Simulation summary

At the DFT-PBEsol level, ZrSi2O6 (No. 5) (uniaxially strained by +1.2% along [010]) shows a maximum first-shell bond length around zirconium of 1.950 angstrom and an average strain perpendicular to the loading direction of 0.043 %.
At the DFT-PBE level, HfZr2Ni3 intermetallic (No. 38) (uniaxially strained by +3.6% along [100]) shows a maximum first-shell bond length around zirconium of 2.734 angstrom and an average strain perpendicular to the loading direction of -1.392 %.
At the DFT-PBE level, barium strontium zirconium oxide (Ba4SrZr5O15) (No. 65) ((001) in-plane biaxial strain of +2.25%) shows a maximum first-shell bond length around zirconium of 2.169 angstrom and an ε_zz (z normal to the (001) plane) of -1.102 %.
At the DFT-PBEsol level, CuZr intermetallic (No. 8) ((010) in-plane biaxial strain of -1%) shows a maximum first-shell bond length around zirconium of 3.344 angstrom and an ε_zz (z normal to the (010) plane) of 0.960 %.